First-principles data

Q: What does TASK on r2SCAN geometries give for crystalline InAlP<sub>2</sub> (P-4m2) with 3.4×10²⁰ cm⁻³ of Mg impurities at 3.12% In-site occupancy (ordered alloy, neutral dopants in a periodic supercell, undoped r2SCAN lattice parameters, without SOC) (remark: not checked against measurements)?
A: The energy of the conduction valley at 0.21 along Γ→Z above the CBM, undoped host is 0.109 eV, the doping-induced change in the energy of the electron valley at 0.21 along the Γ→Z line above the conduction band edge is -0.006 eV, the R-valley energy referenced to the CBM in the undoped host is 0.103 eV and the doping-induced change in the R conduction-valley energy relative to the CBM is 0.005 eV.